Simulation summary

Ba3CaAu (space group R-3m, #166), La_{Ca} center, substitution level 1/7
functional: GGA-PBEsol
remark: doubtful: two programs disagree under PBEsol
N(E) within ~0.4 eV of EF: 1.422 states/eV per atom

SrYPt2P2(11-20) surface (space group P-3m1, #164), slab thickness = 6.1 Å
functional: PET-OMAD-S (machine-learned potential)
E_surf: 1.31 J m⁻²

In4AlAs5 (space group I-4), (100) surface, 19.0 Å film
functional: r²SCAN
E_surf: 0.92 J m⁻²

SrRuGa(1 0 1) surface (space group P4/nmm, #129), slab thickness = 15.1 Å
functional: optB88-vdW
work function: 3.88 eV

Ni2Si (space group Fm-3m), (111) surface, 12.1 Å film
functional: HSE
N(E) within ~0.2 eV of EF: 0.241 states/eV per atom

AlBN2(11-20) surface (space group R3m, #160), slab thickness = 7.1 Å
functional: sX-LDA
calculated Eg (direct): 3.152 eV

Ba2Pt2In(0 1 0) surface (space group C2/c, #15), slab thickness = 9.3 Å
functional: HISS
remark: doubtful: it includes the strain energy of another functional's geometry
E_surf: 0.79 J m⁻²

Co4GaSe8(0 0 1) surface (space group F-43m, #216), slab thickness = 5.0 Å
functional: HSE
calculated band gap Eg: 0.00 eV

Ti2VIr3 (space group P4/mmm)
functional: GGA-PBEsol
N(E) within ~0.2 eV of EF: 1.105 states/eV per atom
isotropic shear modulus μ (Hill approximation): 92.75 GPa
Young's modulus (Voigt–Reuss–Hill average): 249.2 GPa
elastic stiffness coefficient c11: 431.4 GPa
elastic stiffness coefficient c12: 154.6 GPa
elastic stiffness coefficient c13: 205.1 GPa

SrGaSi(11-20) surface (space group P-6m2, #187), slab thickness = 4.2 Å
functional: HSE
remark: doubtful
N(E) within ~0.2 eV of EF: 0.814 states/eV per atom

SrHOCl(11-20) surface (space group P6_3mc, #186), slab thickness = 6.2 Å
functional: GGA-PBEsol
E_surf: 0.48 J m⁻²

Cd2HgSe2Te (space group Cm), (010) surface, 4.4 Å film
functional: PET-OMat-S (machine-learned potential)
E_surf: 0.14 J m⁻²

Ga2SSe2(0 1 0) surface (space group Cm, #8), slab thickness = 7.5 Å
functional: HSE12s
calculated Eg (direct): 3.227 eV

In2AlN2As(1 0 0) surface (space group Imm2, #44), slab thickness = 7.3 Å
functional: r²SCAN
E_surf: 0.97 J m⁻²

vanadium nitride (VN) (space group I4_1md, #109), Ni_{V} center, substitution level 1/18
functional: r²SCAN+rVV10
total spin moment per cell: 0.952 μ_B
maximum local spin moment: 0.172 μ_B

δ′-dititanium nitride (space group I4_1/amd, #141), Sb_{Ti} center, substitution level 1/20
functional: GGA-PBEsol
substitution energy: 4.37 eV

LaPdAuGe2 (space group P4/nmm, #129)
functional: r²SCAN
unit-cell parameter a: 4.439 Å
lattice parameter c: 10.23 Å
D_calc: 9.681 g/cc
mean nearest-neighbour (NN) spacing: 2.685 Å
minimum nearest-neighbour distance: 2.456 Å

ZnN6 (space group C2, #5)
functional: HISS
calculated largest energy gap near the Fermi level: 5.884 eV
calculated occupied-unoccupied gap: 5.884 eV

La2SbO2(1 0 1) surface (space group I4/mmm, #139), slab thickness = 7.7 Å
functional: vdW-DF-cx
remark: doubtful: the cells may differ in a second way, such as a distortion that only some of them made, so their differences needn't come from the stated change
N(E) within ~0.2 eV of EF: 0.272 states/eV per atom

ScFe8Al3 (space group P3m1, #156), neutral Va_{Fe} center (site 1 of 4), supercell size: 36 atoms
functional: r²SCAN
average outward breathing displacement of the defect's nearest neighbours: -0.055 Å
maximum host-atom displacement: 0.102 Å

TaCoTe2 (space group P2_1/c, #14), Se_{Te} center (5-fold site), substitution level 1/16
functional: SevenNet-0 (machine-learned potential)
remark: doubtful: it includes the strain energy of another functional's geometry
substitution energy: -0.56 eV

indium niobate (InNbO4) (space group C2/m, #12), (1 1 0) slab, slab thickness = 11.1 Å
functional: GGA-PBEsol
electron affinity χ: 3.72 eV

Nb5Cr(0 1 0) surface (space group Cmmm, #65), slab thickness = 6.7 Å
functional: HSE
remark: doubtful
N(E) within ~0.2 eV of EF: 0.877 states/eV per atom

MnCu2Al Heusler alloy (space group Fm-3m, #225)
functional: GGA-PBEsol
N(E) within ~0.4 eV of EF: 0.383 states/eV per atom
spin polarization near the Fermi level: -11.23 %
maximum local spin moment: 3.321 μ_B
measured: ordered moment = 4 μB (Heusler, for Mn)